Calculated properties

When the band of the antisymmetric C-H stretch of CH3 bonded to In (4 modes per cell) at the reacting site after the step O-H* + InMe3 → O-InMe2* + CH4 on hydroxylated monoclinic HfO2(-111), with 2.3 terminal OH and 2.3 bridging OH per nm² (1.3 nm² cell) is calculated with rev-vdW-DF2 (remark: the product may have lower forms), the mean length of the stretching bonds is 1.100 Å. When the band of the C-C stretch of CH bonded to two C and Ru (the higher in wavenumber of 2 such; 2 modes per cell) at the reacting site before the step O-H* + O-Ru(C5H5)* → (O)2Ru* + CpH (earlier: RuCp2 binds at O-H and loses Cp as CpH) on amorphous SiO2 surface with 4.1 OH groups per nm² (computational cell 1.5 nm² in area) is calculated with rev-vdW-DF2 (remark: one small patch, and a learned potential made the glass), the mean length of the stretching bonds is 1.441 Å. We ran PBEsol on the band of the C-N stretch of NH bonded to C and Si (mixed with the rock of CH3 bonded to C; Si-N stretch of NH bonded to C and Si; one mode per cell) at the reacting site before the step O-H* + O-SiH2(NHtBu)* → (O)2SiH2* + tBuNH2 (earlier: SiH2(NHtBu)2 binds at O-H and loses NHtBu as tBuNH2) on amorphous InGaZnO4 surface with 6.9 OH groups per nm² (computational cell 1.2 nm² in area) (remark: one small patch, and a learned potential made the glass) and found that its mean length of the stretching bonds is 1.483 Å. We ran PBEsol on the band of the Ge-H stretch of GeH bonded to three Ge (2 modes per cell) beside the reacting site before the step BH3(g) → BH2* + H* (at two bonded surface atoms (bare Ge and bare Ge)) on otherwise H-covered Ge(110) (1.4 nm² cell) and found that its mean length of the stretching bonds is 1.555 Å. When the band of the W-F stretch of F bonded to W (one mode per cell) at the reacting site after the step WF6 → WF5* + F* on bare (110)-oriented Mo (computational cell 1.1 nm² in area) is calculated with rev-vdW-DF2 (remark: the product may have lower forms), the mean length of the stretching bonds is 1.924 Å. When the band of the C-H stretch of CH bonded to three Si (one mode per cell) at the reacting site after the step AsH3(g) → AsH2* + H* (at the two atoms of one dimer (bare Si and bare C)) on bare Si(001)-2×1 (computational cell 2.4 nm² in area) is calculated with PBEsol (remark: the product may have lower forms), the mean length of the stretching bonds is 1.109 Å. We ran r2SCAN+rVV10 on the band of the symmetric N-H stretch of weakly hydrogen-bonded NH2 bonded to Si (5 modes per cell) at the reacting site before the step N-MoF5* + N2H4 → N-MoF4(NHNH2)* + HF (earlier: MoF6 binds at N-H and loses F as HF; one surface proton had also moved) on (0001) surface of β-Si3N4 bearing 6.0 NH2 and 6.0 NH per square nanometer (computational cell 1.5 nm² in area) and found that its mean length of the stretching bonds is 1.012 Å, its Cartesian force constant between the bond's two atoms (along the bond) is 41.8 eV/Å² and its hydrogen-bond length from H to F or N is 2.40 Å. We ran r2SCAN+rVV10 on the band of the symmetric Si-C stretch of CH3 bonded to Si (one mode per cell) at the reacting site after the step SiHMe3 → SiMe3* + H* on bare (111)-oriented Ir (computational cell 1.0 nm² in area) (remark: the product may have lower forms) and found that its mean length of the stretching bonds is 1.881 Å and its Cartesian force constant between the bond's two atoms (along the bond) is 13.5 eV/Å². We ran PBEsol on the band of the C-O stretch of CO bonded to Mo (the higher in wavenumber of 2 such; one mode per cell) at the reacting site after the step Mo(CO)6 → Mo(CO)5* + CO* on bare (111)-oriented Al (computational cell 1.1 nm² in area) (remark: the product may have lower forms) and found that its mean length of the stretching bonds is 1.156 Å. We ran rev-vdW-DF2 on the band of the Al-O stretch of O bonded to two Al and Hf (mixed with the bend of CH bonded to two C; one mode per cell) at the reacting site after the step O-H* + Hf(MeCp)2Me(OMe) → O-Hf(MeCp)2(OMe)* + CH4 on hydroxylated α-Al2O3(0001) surface with 15.3 bridging OH groups per nm² (computational cell 1.4 nm² in area) (remark: the product may have lower forms) and found that its mean length of the stretching bonds is 1.822 Å. When the band of the symmetric Pt-C stretch of CH3 bonded to Pt (one mode per cell) at the reacting site after the step Pt(MeCp)Me3 → C9H15Pt* + H* (Pt(MeCp)Me3 dissociates at a C-H bond of the ring's methyl) on Ru(0001) + 1/4 ML O (hcp hollows, 2×2) (computational cell 1.0 nm² in area) is calculated with PBEsol (remark: the product may have lower forms), the mean length of the stretching bonds is 2.049 Å.